Calculated properties

Formula; Case; Theory; Remark; Intrinsic activation energy of the surface step, from the adsorbed reactant [eV]
surface reaction Rh(CH2CHCH)(CO)2_ads → Rh(CO)2_ads + CH2CHCH_ads over Rh(100); -; r2SCAN+rVV10//rev-vdW-DF2; the same calculation in rev-vdW-DF2 missed its lab check; 0.19
the reaction Ir(acac)(CO)2* → Ir(acac)(CO)* + CO* on Ir(211) precovered with 7.7 NH per nm²; 1.82 nm² cell, acac: acetylacetonate; r2SCAN+rVV10//rev-vdW-DF2; "the same calculation in rev-vdW-DF2 missed its lab check on clean surfaces' barriers; it may split as it lands; the barrier may be far too high, as the path may not begin at the reactant's lowest pose; the surface itself rearranges; the layer rearranges into a higher form than its reference, and a lower one may exist"; 0.75
reaction Ru(cyclo[CH2CHCHCHCHCH])(PhEt)* → Ru(PhEt)* + cyclo[CH2CHCHCHCHCH]* on Ru(10-11); PhEt: ethylbenzene; r2SCAN+rVV10//rev-vdW-DF2; "the same calculation in rev-vdW-DF2 missed its lab check; an adsorbate's ring lies on the surface, and has nearly left its metal; the saddle is mainly another motion than the bond's breaking"; 0.25